DFT results

Q: What does MACE-MPA-0 (machine-learned potential) give for Mo$_2$CuRh (space group I4/mmm, No. 139)?
A: The single-crystal elastic constant C44 is 127.4 GPa and the Poisson's ratio (Voigt–Reuss–Hill average) is 0.355.